Relaxed structures from a DFT study of interstitial Ru at the perfect screw dislocation in Si (Fd-3m)

They can include metastable forms and reference structures, such as a clean host or a free molecule. Learned potentials proposed many of the starting structures, and made any amorphous part.

The defect in the dipole's cell (RuSi576, charge -2, net moment 0.2 μB), relaxed in r2SCAN:
577
Lattice="20.3435 -18.8596 1.9249 19.8426 18.8596 -1.9245 0 0 15.3992" pbc="T T T"
Si 28.891 9.794 -0.976
Si 13.278 8.982 -0.689
Si 26.659 9.045 -0.744
Si 13.275 6.623 -0.62
Si 24.415 13.005 -0.583
Si 17.76 5.879 -0.453
Si 24.438 5.916 -0.521
Si 19.972 9.041 -0.489
Si 15.501 9.781 -0.549
Si 22.195 9.843 -0.534
Si 15.499 12.139 -0.522
Si 22.19 12.202 -0.488
Si 24.437 3.562 -0.364
Si 19.979 6.684 -0.441
Si 17.72 12.938 -0.447
Si 22.227 2.762 -0.272
Si 17.786 3.524 -0.308
Si 17.702 15.294 -0.322
Si 19.916 16.107 -0.3
Si 19.854 18.459 -0.059
Si 15.728 0.366 -0.021
Si 22.296 0.408 -0.041
Si 39.061 0.389 -0.005
Si 13.564 -0.453 0.052
Si 26.67 -0.409 0.112
Si 5.6 0.445 0.074
Si 34.494 3.478 0.338
Si 24.627 -3.527 0.412
Si 13.498 -2.814 0.361
Si 32.254 2.68 0.417
Si 5.489 2.79 0.354
Si 11.314 -3.708 0.64
Si 26.84 -2.729 0.568
Si 7.719 3.516 0.609
Si 11.302 -6.029 0.709
Si 28.773 0.344 0.716
Si 7.71 5.893 0.704
Si 29.141 -6.641 0.842
Si 30.011 6.607 0.789
Si 29.143 -9.011 0.922
Si 30.015 8.979 0.891
Si 9.053 -6.704 1.03
Si 9.923 9.031 0.972
Si 9.924 6.664 1.053
Si 31.345 -5.833 1.166
Si 31.327 -3.438 1.229
Si 27.757 5.975 1.165
Si 12.154 9.791 1.186
Si 25.548 9.837 1.228
Si 27.669 3.656 1.304
Si 25.546 12.203 1.291
Si 6.768 -2.666 1.368
Si 12.202 2.684 1.354
Si 14.405 5.855 1.351
Si 16.63 6.65 1.446
Si 23.321 6.704 1.412
Si 16.624 9.006 1.391
Si 23.317 9.061 1.374
Si 18.846 9.808 1.434
Si 14.377 12.923 1.39
Si 4.549 -3.49 1.491
Si 33.578 -2.782 1.522
Si 14.421 3.495 1.501
Si 21.1 5.903 1.491
Si 18.839 12.164 1.471
Si 21.058 12.968 1.46
Si 10.284 -0.552 1.602
Si 25.503 2.773 1.592
Si 21.114 3.546 1.636
Si 21.034 15.322 1.595
Si 18.905 2.736 1.653
Si 33.499 -0.441 1.817
Si 2.202 0.419 1.896
Si 12.4 0.357 1.885
Si 18.978 0.384 1.914
Si 25.481 0.416 1.914
Si 35.716 0.366 1.904
Si 16.773 -0.433 1.961
Si 23.317 -0.39 1.957
Si 6.679 -0.339 2.021
Si 19.163 -16.119 2.164
Si 21.373 -15.304 2.193
Si 21.268 -3.544 2.222
Si 16.822 -2.788 2.192
Si 35.639 2.711 2.217
Si 21.347 -12.949 2.325
Si 19.079 -6.704 2.34
Si 14.611 -3.597 2.291
Si 23.478 -2.733 2.274
Si 4.365 3.578 2.28
Si 14.651 -13.029 2.435
Si 16.873 -12.221 2.355
Si 23.565 -12.145 2.406
Si 16.868 -9.866 2.413
Si 23.563 -9.788 2.442
Si 19.089 -9.059 2.376
Si 14.621 -5.955 2.415
Si 21.297 -5.898 2.355
Si 25.785 -6.626 2.525
Si 10.153 -2.777 2.509
Si 31.119 3.465 2.496
Si 12.402 -9.117 2.601
Si 25.783 -8.981 2.583
Si 12.408 -6.763 2.618
Si 28.03 -3.488 2.608
Si 28.022 -5.854 2.717
Si 8.818 2.87 2.654
Si 31.132 5.827 2.666
Si 8.711 0.562 2.929
Si 28.893 9.804 2.875
Si 7.934 -5.877 3.021
Si 11.058 5.858 3.047
Si 32.496 -6.711 3.092
Si 7.945 -3.506 3.145
Si 28.731 0.541 3.093
Si 28.877 2.867 3.133
Si 26.654 6.708 3.149
Si 26.658 9.063 3.135
Si 30.249 -2.757 3.221
Si 11.064 3.49 3.189
Si 13.28 6.651 3.234
Si 13.27 9.017 3.165
Si 24.429 5.928 3.34
Si 15.502 9.785 3.3
Si 22.192 9.837 3.314
Si 15.496 12.14 3.325
Si 24.412 12.993 3.256
Si 34.708 -3.582 3.436
Si 17.754 5.872 3.396
Si 19.975 6.678 3.407
Si 19.969 9.035 3.359
Si 22.188 12.194 3.359
Si 17.717 12.943 3.403
Si 36.925 -2.78 3.541
Si 3.401 -2.719 3.472
Si 15.559 2.703 3.486
Si 17.775 3.515 3.542
Si 24.414 3.574 3.504
Si 17.697 15.299 3.528
Si 22.212 2.764 3.594
Si 19.911 16.109 3.553
Si 3.249 -0.378 3.81
Si 26.687 -0.358 3.837
Si 36.891 -0.426 3.771
Si 15.601 0.358 3.838
Si 32.503 0.361 3.847
Si 39.095 0.387 3.823
Si 19.849 18.459 3.815
Si 13.377 -0.46 3.932
Si 20.074 -0.406 3.874
Si 5.413 0.439 3.891
Si 22.256 0.413 3.856
Si 22.501 -16.091 4.09
Si 18.02 -15.343 4.112
Si 17.939 -3.574 4.133
Si 20.149 -2.758 4.116
Si 13.485 -2.806 4.209
Si 30.409 -0.573 4.216
Si 5.478 2.798 4.204
Si 34.517 3.486 4.211
Si 18.002 -12.988 4.259
Si 24.688 -12.928 4.333
Si 20.222 -12.181 4.258
Si 20.214 -9.825 4.304
Si 15.745 -6.735 4.329
Si 22.428 -6.663 4.305
Si 17.962 -5.929 4.258
Si 24.621 -3.498 4.263
Si 32.29 2.686 4.33
Si 13.524 -12.258 4.409
Si 15.746 -9.092 4.355
Si 22.436 -9.02 4.351
Si 24.649 -5.857 4.406
Si 26.839 -2.686 4.399
Si 26.909 -12.146 4.509
Si 13.527 -9.904 4.484
Si 26.91 -9.791 4.524
Si 11.263 -5.914 4.543
Si 11.255 -3.536 4.455
Si 7.661 3.687 4.494
Si 7.67 6.007 4.57
Si 29.145 -6.68 4.702
Si 30.011 6.644 4.663
Si 30.015 9.005 4.748
Si 29.138 -9.038 4.772
Si 9.928 9.033 4.828
Si 9.049 -6.688 4.885
Si 9.921 6.673 4.901
Si 31.398 -6.014 5.02
Si 27.787 5.903 5.037
Si 31.41 -3.697 5.089
Si 12.156 9.789 5.074
Si 25.532 9.865 5.084
Si 25.532 12.219 5.147
Si 6.776 -2.7 5.187
Si 12.212 2.654 5.233
Si 27.782 3.543 5.154
Si 14.404 5.845 5.199
Si 16.624 9.005 5.241
Si 23.311 9.065 5.228
Si 14.384 12.913 5.248
Si 4.555 -3.508 5.328
Si 21.093 5.908 5.345
Si 16.629 6.646 5.298
Si 23.312 6.709 5.27
Si 18.848 9.808 5.284
Si 18.843 12.166 5.319
Si 21.065 12.972 5.308
Si 33.598 -2.808 5.37
Si 25.559 2.788 5.421
Si 14.429 3.479 5.356
Si 21.044 15.329 5.442
Si 8.693 0.535 5.451
Si 18.896 2.739 5.506
Si 21.105 3.554 5.496
Si 6.575 -0.374 5.726
Si 33.672 -0.45 5.677
Si 25.598 0.442 5.731
Si 16.767 -0.433 5.77
Si 23.398 -0.376 5.796
Si 2.209 0.417 5.795
Si 18.955 0.387 5.751
Si 35.84 0.361 5.75
Si 12.301 0.326 5.88
Si 19.168 -16.121 5.996
Si 21.38 -15.311 6.032
Si 16.817 -2.784 6.034
Si 14.608 -3.596 6.137
Si 21.274 -3.533 6.076
Si 23.487 -2.719 6.131
Si 35.692 2.704 6.06
Si 4.365 3.579 6.133
Si 21.353 -12.955 6.171
Si 16.879 -12.214 6.208
Si 19.092 -9.052 6.229
Si 19.084 -6.696 6.193
Si 21.302 -5.889 6.207
Si 14.657 -13.019 6.298
Si 23.571 -12.152 6.255
Si 16.871 -9.857 6.266
Si 23.562 -9.796 6.29
Si 14.625 -5.951 6.257
Si 12.402 -9.097 6.43
Si 25.789 -9.013 6.426
Si 12.403 -6.739 6.424
Si 25.782 -6.652 6.368
Si 28.004 -3.505 6.429
Si 8.822 2.757 6.364
Si 31.131 3.474 6.38
Si 10.162 -2.884 6.5
Si 31.137 5.842 6.525
Si 28.008 -5.869 6.559
Si 30.396 -0.596 6.668
Si 28.89 9.81 6.73
Si 10.267 -0.577 6.78
Si 7.919 -5.872 6.879
Si 30.257 -2.895 6.943
Si 11.041 5.851 6.892
Si 32.499 -6.715 7.011
Si 7.915 -3.505 7.023
Si 11.029 3.482 7.012
Si 26.65 6.729 6.971
Si 13.279 8.979 7.019
Si 26.654 9.075 6.969
Si 28.918 2.779 7.058
Si 13.276 6.622 7.083
Si 24.416 13.003 7.12
Si 24.436 5.93 7.187
Si 19.972 9.042 7.213
Si 15.502 9.779 7.153
Si 22.195 9.845 7.169
Si 15.502 12.137 7.181
Si 22.19 12.203 7.213
Si 34.714 -3.597 7.29
Si 3.42 -2.721 7.315
Si 15.575 2.712 7.346
Si 24.457 3.578 7.347
Si 17.761 5.88 7.25
Si 19.981 6.685 7.264
Si 17.722 12.937 7.254
Si 36.926 -2.784 7.4
Si 22.24 2.771 7.435
Si 17.786 3.526 7.401
Si 17.705 15.292 7.379
Si 19.917 16.107 7.4
Si 32.425 0.315 7.56
Si 19.856 18.459 7.646
Si 3.377 -0.376 7.673
Si 20.063 -0.4 7.711
Si 26.632 -0.371 7.723
Si 36.896 -0.435 7.658
Si 15.73 0.368 7.685
Si 22.263 0.418 7.678
Si 39.082 0.388 7.69
Si 13.566 -0.45 7.755
Si 5.601 0.443 7.774
Si 28.757 0.549 7.848
Si 22.5 -16.088 7.944
Si 18.055 -15.336 7.954
Si 17.936 -3.564 7.981
Si 20.146 -2.751 7.964
Si 34.562 3.475 8.036
Si 18.017 -12.983 8.105
Si 20.233 -12.176 8.103
Si 17.96 -5.92 8.109
Si 24.635 -3.501 8.11
Si 13.5 -2.811 8.062
Si 32.352 2.653 8.134
Si 5.487 2.789 8.054
Si 24.691 -12.925 8.192
Si 20.221 -9.821 8.152
Si 15.748 -9.083 8.207
Si 22.441 -9.016 8.199
Si 15.742 -6.726 8.18
Si 22.433 -6.66 8.154
Si 13.526 -12.234 8.264
Si 13.521 -9.87 8.334
Si 24.655 -5.859 8.251
Si 11.316 -3.703 8.341
Si 26.855 -2.691 8.254
Si 7.718 3.514 8.309
Si 26.905 -12.125 8.406
Si 26.908 -9.774 8.401
Si 11.305 -6.023 8.41
Si 7.709 5.89 8.405
Si 30.024 6.663 8.521
Si 29.143 -9.028 8.626
Si 29.144 -6.663 8.55
Si 30.023 9.021 8.604
Si 9.053 -6.691 8.732
Si 9.924 9.026 8.678
Si 9.923 6.66 8.756
Si 31.357 -5.887 8.895
Si 27.775 5.994 8.873
Si 12.156 9.78 8.901
Si 25.548 9.841 8.945
Si 31.343 -3.51 8.992
Si 27.789 3.676 8.987
Si 25.546 12.207 8.999
Si 6.768 -2.667 9.068
Si 12.2 2.684 9.056
Si 14.405 5.854 9.054
Si 16.629 6.651 9.149
Si 23.325 6.707 9.123
Si 16.623 9.008 9.095
Si 23.318 9.064 9.079
Si 18.845 9.81 9.136
Si 14.379 12.921 9.096
Si 4.549 -3.491 9.192
Si 33.592 -2.815 9.215
Si 14.419 3.494 9.203
Si 21.105 5.904 9.198
Si 18.838 12.165 9.174
Si 21.058 12.97 9.162
Si 10.283 -0.552 9.302
Si 25.59 2.803 9.278
Si 21.132 3.548 9.347
Si 21.032 15.324 9.298
Si 18.917 2.739 9.358
Si 33.527 -0.48 9.482
Si 23.346 -0.371 9.646
Si 2.204 0.419 9.599
Si 12.399 0.357 9.587
Si 18.984 0.389 9.633
Si 25.517 0.447 9.588
Si 35.738 0.355 9.582
Si 16.777 -0.428 9.671
Si 6.677 -0.34 9.722
Si 19.184 -16.118 9.846
Si 21.387 -15.301 9.882
Si 21.277 -3.533 9.92
Si 16.827 -2.782 9.895
Si 35.714 2.702 9.9
Si 21.352 -12.945 10.022
Si 19.087 -6.696 10.04
Si 14.615 -3.588 9.992
Si 23.487 -2.714 9.972
Si 4.364 3.58 9.98
Si 14.669 -13.024 10.135
Si 16.889 -12.216 10.055
Si 23.568 -12.14 10.104
Si 16.877 -9.858 10.114
Si 23.566 -9.782 10.141
Si 19.097 -9.052 10.077
Si 14.628 -5.944 10.117
Si 21.305 -5.887 10.055
Si 25.79 -6.617 10.222
Si 10.153 -2.776 10.21
Si 31.249 3.482 10.152
Si 12.414 -9.093 10.308
Si 25.786 -8.974 10.282
Si 12.415 -6.745 10.321
Si 28.034 -3.475 10.297
Si 28.808 0.57 10.319
Si 28.027 -5.846 10.411
Si 8.814 2.869 10.356
Si 31.178 5.84 10.356
Si 8.709 0.561 10.629
Si 28.894 9.816 10.587
Si 7.934 -5.872 10.725
Si 11.057 5.857 10.75
Si 32.5 -6.724 10.823
Si 7.945 -3.503 10.847
Si 29.046 2.848 10.768
Si 26.668 9.05 10.846
Si 30.232 -2.719 10.933
Si 11.06 3.489 10.891
Si 13.28 6.646 10.938
Si 26.679 6.687 10.871
Si 13.273 9.011 10.873
Si 24.447 5.925 11.044
Si 15.502 9.788 11.004
Si 22.191 9.838 11.016
Si 15.495 12.145 11.032
Si 24.411 12.996 10.96
Si 34.713 -3.584 11.145
Si 17.754 5.872 11.097
Si 19.974 6.679 11.108
Si 19.969 9.035 11.06
Si 22.187 12.196 11.06
Si 17.716 12.946 11.106
Si 36.927 -2.781 11.244
Si 3.4 -2.718 11.174
Si 15.56 2.702 11.185
Si 17.776 3.516 11.241
Si 24.478 3.574 11.207
Si 17.695 15.302 11.234
Si 22.261 2.767 11.293
Si 19.908 16.111 11.255
Si 26.835 -0.299 11.436
Si 3.246 -0.376 11.514
Si 36.878 -0.428 11.478
Si 32.536 0.342 11.493
Si 15.6 0.359 11.542
Si 39.086 0.387 11.526
Si 19.838 18.461 11.52
Si 13.376 -0.459 11.635
Si 20.116 -0.397 11.582
Si 5.411 0.44 11.593
Si 22.314 0.417 11.571
Si 30.361 -0.427 11.68
Si 22.499 -16.09 11.79
Si 18.071 -15.341 11.799
Si 17.951 -3.565 11.833
Si 20.162 -2.75 11.818
Si 13.486 -2.804 11.911
Si 5.473 2.8 11.906
Si 34.606 3.487 11.87
Si 18.016 -12.985 11.959
Si 24.688 -12.925 12.033
Si 20.233 -12.174 11.958
Si 20.223 -9.816 12.004
Si 15.755 -6.725 12.029
Si 22.442 -6.647 12.004
Si 17.972 -5.92 11.958
Si 24.644 -3.467 11.955
Si 32.416 2.664 11.965
Si 13.556 -12.239 12.109
Si 15.76 -9.08 12.055
Si 22.445 -9.007 12.051
Si 24.664 -5.832 12.103
Si 26.862 -2.633 12.079
Si 26.91 -12.141 12.208
Si 13.545 -9.888 12.185
Si 26.912 -9.785 12.223
Si 11.264 -5.909 12.248
Si 11.256 -3.532 12.157
Si 7.658 3.689 12.195
Si 7.669 6.01 12.269
Si 29.143 -6.665 12.401
Si 30.038 6.627 12.356
Si 30.023 8.992 12.444
Si 29.139 -9.027 12.472
Si 9.926 9.04 12.527
Si 9.049 -6.679 12.59
Si 9.92 6.679 12.6
Si 31.384 -5.968 12.725
Si 27.843 5.818 12.731
Si 31.396 -3.638 12.797
Si 12.152 9.802 12.771
Si 25.534 9.859 12.784
Si 25.533 12.215 12.848
Si 6.775 -2.698 12.888
Si 12.211 2.653 12.932
Si 27.87 3.436 12.863
Si 14.404 5.841 12.9
Si 16.624 9.005 12.942
Si 23.313 9.062 12.926
Si 4.554 -3.506 13.03
Ru 29.515 1.711 13.035
Si 21.096 5.905 13.042
Si 16.628 6.646 12.997
Si 23.315 6.705 12.967
Si 18.847 9.809 12.983
Si 18.843 12.167 13.019
Si 14.377 12.928 12.951
Si 21.064 12.973 13.009
Si 33.596 -2.794 13.072
Si 25.618 2.787 13.148
Si 14.428 3.477 13.055
Si 21.043 15.33 13.142
Si 8.692 0.536 13.151
Si 18.904 2.737 13.198
Si 21.116 3.55 13.183
Si 6.575 -0.373 13.426
Si 33.623 -0.441 13.392
Si 18.968 0.385 13.447
Si 25.765 0.446 13.426
Si 16.777 -0.434 13.468
Si 23.514 -0.365 13.498
Si 2.201 0.418 13.497
Si 35.803 0.362 13.452
Si 12.297 0.326 13.58
Si 19.173 -16.121 13.707
Si 21.383 -15.309 13.737
Si 16.82 -2.785 13.733
Si 14.61 -3.597 13.837
Si 21.291 -3.525 13.775
Si 23.509 -2.711 13.832
Si 35.68 2.706 13.773
Si 4.361 3.581 13.837
Si 21.356 -12.952 13.873
Si 16.889 -12.21 13.909
Si 19.098 -9.047 13.93
Si 19.091 -6.691 13.893
Si 21.311 -5.882 13.907
Si 31.091 3.287 13.898
Si 14.674 -13.025 13.995
Si 23.575 -12.145 13.955
Si 16.879 -9.855 13.966
Si 23.569 -9.787 13.99
Si 14.626 -5.953 13.957
Si 12.406 -9.101 14.13
Si 25.796 -8.996 14.124
Si 12.405 -6.743 14.124
Si 25.795 -6.629 14.065
Si 28.024 -3.443 14.115
Si 8.822 2.759 14.062
Si 10.161 -2.884 14.201
Si 31.099 5.696 14.191
Si 28.019 -5.821 14.251
Si 10.265 -0.577 14.481
Si 30.298 -0.285 14.465
Si 7.918 -5.871 14.583
Si 30.251 -2.675 14.575
Si 11.041 5.853 14.59
Si 26.662 6.689 14.642
Si 32.49 -6.697 14.704
Si 7.914 -3.505 14.725
Si 11.029 3.483 14.711
Si 34.705 -3.578 14.998
Si 3.419 -2.719 15.016
Si 15.576 2.71 15.042
Si 36.918 -2.777 15.104
Si 28.755 2.419 15.067
Si 32.409 0.358 15.305
Si 3.376 -0.374 15.371
Si 20.084 -0.405 15.4
Si 36.867 -0.426 15.363
Si 22.493 -16.087 15.653
Si 18.046 -15.341 15.667
Si 17.935 -3.57 15.679
Si 20.148 -2.757 15.661
Si 18.012 -12.987 15.809
Si 20.228 -12.181 15.805
Si 17.954 -5.929 15.807
Si 24.691 -12.922 15.892
Si 20.218 -9.827 15.852
Si 15.732 -9.105 15.905
Si 22.437 -9.024 15.899
Si 15.734 -6.742 15.879
Si 22.427 -6.671 15.854
Si 13.486 -12.295 15.955
Si 13.503 -9.916 16.029
Si 24.646 -5.876 15.952
Si 26.905 -12.12 16.105
Si 26.91 -9.766 16.099
